MgZnO2 (Pmc21) with Mo on 12.5% of the Mg sites (2.6×10²¹ cm⁻³) (ordered alloy, periodic array of neutral dopants, at the undoped r2SCAN lattice, site symmetry 1, no spin-orbit coupling) was studied in HSE06 on r2SCAN geometries (remark: not checked against measurements; the host is distorted throughout the cell; another form is close in energy, and other methods may prefer it), where its calculated mean energy of the minority-spin Mo d level in the gap (above the valence band edge) equals 2.91 eV, its calculated bottom of the minority-spin Mo d level in the gap (above the valence band edge) equals 2.75 eV, its calculated top of the minority-spin Mo d level in the gap (above the valence band edge) equals 3.02 eV, its filling of the minority-spin Mo d level in the gap equals 100 % and its share on Mo of the minority-spin Mo d level in the gap equals 29 %.